First-principles data

the second transition state in the aqueous oxidation of the Si-H bond of SiH2(OH)-H by peracetic acid (3 further explicit waters, etchant at 1 mol/L, multistep oxidation; at this point: 2 H transfers) was studied in ωB97M-V/SMD//B3LYP-D4, where its Si(central)–H(leaving) Wiberg index equals 0.86, its IAO charge on the central Si atom equals 1.01 e and its IAO charge on the leaving H equals -0.21 e.